Calculated properties

crystal & symmetry & theory & result \\
\hline
HfPdAgSn & F-43m & r2SCAN meta-GGA & lowest optical phonon frequency at Γ (imaginary shown as negative) 94.35 1/cm \\
tetragonal Hg4 S2 Se1 Te1 & I4̄, #82 & r2SCAN meta-GGA & average volume per atom 29.1 Å3/atom \\